{"compound": "zinc impurity at the Σ5 (310)[001] symmetric tilt boundary in fcc rhodium", "system": "number of solute atoms per unit GB area = 1.09 nm⁻²", "method": "PBEsol", "remark": "the same calculation in r2SCAN missed its lab check", "min. E_seg, E(most stable segregation site) − E(most stable site in bulk Rh) [eV]": -0.20}